Calculated properties

C18H10Se2 (P21/c) was studied in GW (G0W0@r2SCAN), where its computed smallest direct gap equals 3.821 eV.